Cs2NaInH6 (cesium sodium indium hydride) in Fm-3m, cubic, neutral Cu at an interstitial site, simulation box of 40 atoms; LDA; calculated ε(lowest unoccupied) − ε(highest occupied): 0.000 eV
Sc6AlN7 (scandium aluminum nitride) in I4/mmm, tetragonal, C at the N position (site 2 of 4), 14.3% C doping; r2SCAN+D3(BJ)-ATM; calculated ε(lowest unoccupied) − ε(highest occupied): 0.000 eV
chalcopyrite ZnSnAs2 in I-42d, tetragonal, Pd at the Zn position, 1/8 substitution; HSE06; calculated ε(lowest unoccupied) − ε(highest occupied): 0.000 eV
SnGe2Si9 in Cm, monoclinic, Pb at the Sn position, 1/4 substitution; GGA-PBEsol (remark: doubtful: it relaxed to a cell whose proportions differ from the given one's by over 8%); calculated ε(lowest unoccupied) − ε(highest occupied): 0.163 eV
ordered Ga0.625Al0.375As0.25Sb0.75 in Pm, monoclinic, neutral Sb vacancy defect (site 6 of 6), simulation box of 32 atoms; HSE06; calculated ε(lowest unoccupied) − ε(highest occupied): 0.000 eV
YZn3N3 in P63/mmc, Si substituting for N (6-fold site), 16.7% Si; LDA; calculated ε(lowest unoccupied) − ε(highest occupied): 0.000 eV
In3Ga3AlSb7 in Cm, neutral Ga-on-Sb antisite (site 6 of 7), 42-atom cell; HSE06; calculated ε(lowest unoccupied) − ε(highest occupied): 0.000 eV
Hg2Zn2S3Te in Pm; LDA+U; calculated ε(lowest unoccupied) − ε(highest occupied): 0.000 eV